We ran rev-vdW-DF2 on the step in which adsorbed CH3C(C)O and adsorbed O react to give adsorbed CH2C(C)O and adsorbed OH on Mo(110) (remark: not checked against measurements) and found that its reaction energy with each species adsorbed separately is 0.88 eV.
We ran r2SCAN+rVV10//rev-vdW-DF2 on the step in which adsorbed C2H5 and adsorbed O react to give adsorbed CH3CH and adsorbed OH on Ru(10-11) (remark: not checked against measurements) and found that its reaction energy with each species adsorbed separately is 0.05 eV.